HSE12s run on Cd6Cu (space group R-3) finished: density of states within about 0.2 eV of the Fermi level = 0.302 states/eV per atom
r2SCAN+SOC run on ordered GaAsSe1.5Te1.5 (space group P2/m), -0.5% uniaxial strain parallel to [010] finished: density of states within about 0.2 eV of the Fermi level = 0.367 states/eV per atom
r2SCAN+D3(BJ) run on Hf3Te2 (space group I4/mmm), +2.25% uniaxial strain parallel to [100] finished: density of states within about 0.2 eV of the Fermi level = 0.400 states/eV per atom, energy relative to the unstrained cell = 3.777 meV/atom, uniaxial stress, positive in tension = 2.406 GPa
HSE06+D3(BJ) run on SbPS (space group P4/nmm) finished: density of states within about 0.2 eV of the Fermi level = 0.209 states/eV per atom
GGA-PBEsol run on Cr3C2 (space group Cmcm), +2.4% uniaxial strain parallel to [010] finished: density of states within about 0.2 eV of the Fermi level = 0.692 states/eV per atom, energy relative to the unstrained cell = 6.119 meV/atom, uniaxial stress, positive in tension = 9.643 GPa
WC run on Sc5Sb4Te (space group I4/m) finished: density of states within about 0.2 eV of the Fermi level = 0.281 states/eV per atom
r2SCAN-L run on Pd3GeSe5 (space group R3) finished: density of states within about 0.2 eV of the Fermi level = 0.406 states/eV per atom
BEEF-vdW run on Ir4AuSn5 (space group P4/mmm), in the Co4AuSn5 lattice (remark: doubtful) finished: density of states within about 0.2 eV of the Fermi level = 0.639 states/eV per atom
GGA-PBEsol run on ScRh2PtB (space group P4/mmm), in the ScRh2NiB lattice finished: density of states within about 0.2 eV of the Fermi level = 0.077 states/eV per atom
r2SCAN+rVV10 run on Ir2PtAl3 (space group Cmmm) (remark: doubtful: the average over energy may be far from the value at the Fermi level itself, and can even change the other way) finished: density of states within about 0.2 eV of the Fermi level = 0.181 states/eV per atom
r2SCAN+SOC run on VCu (space group P4/mmm), in the VNi lattice finished: density of states within about 0.2 eV of the Fermi level = 1.008 states/eV per atom
BLYP run on Cu6Ga2BiSb (space group P-6m2) (remark: doubtful) finished: density of states within about 0.2 eV of the Fermi level = 0.414 states/eV per atom